First-principles data

## high-pressure δ-V$_2$O$_5$, electron transport
HSE06 + SOC results
Seebeck coefficient at 900 K (doping 1e+18 per cm³): -758 μV/K
Seebeck coefficient at 900 K (doping 1e+19 per cm³): -560 μV/K
Seebeck coefficient at 900 K (doping 1e+20 per cm³): -363 μV/K
Seebeck coefficient at 900 K (doping 1e+21 per cm³): -173 μV/K